DFT results

We ran rev-vdW-DF2 on Ag in place of one Si atom 2.8 Å below the Si/Ti-terminated C54-TiSi2(131) surface (axes a < b < c) and found that its vertical position of Ag above the clean surface's outermost atoms is -2.79 Å, its shift of Ag from its lattice site is 0.06 Å, its closest silver–silicon contact distance is 2.57 Å, its closest silver–titanium contact distance is 2.69 Å, its net charge on silver (Bader partitioning) is -0.64 e and its maximum displacement of the host atoms is 0.18 Å.